Calculated properties

* HoRh3C (Pm-3m): r²SCAN number of 5d electrons per holmium atom in filled states 2.0, occupied Ho 5d band center relative to the Fermi level -3.34 eV, number of 4d electrons per rhodium atom in filled states 8.1, occupied Rh 4d band center relative to the Fermi level -3.01 eV, number of 2p electrons per carbon atom in filled states 3.1, occupied C 2p band center relative to the Fermi level -6.03 eV